Computed values

* Ga2PAs (space group Cm), +3.6% biaxial strain in (010), no Poisson relaxation: GFN1-xTB (tight binding) energy relative to the unstrained structure 26.08 meV per atom, average of the two in-plane principal stresses (tension taken as positive) 4.351 GPa
* SnZnSe2 (space group P-6m2): rVV10 V/N 31.2 Å3/atom
* ZrS2, sheet, +1.5% uniaxial strain along a shortest lattice vector, other dimensions held: GGA-PBE ionization potential (IP) 6.46 eV
* Na2CdGeO4 (space group I-4m2), under 3 GPa pressure: HSE06@PBE calculated direct band gap 3.284 eV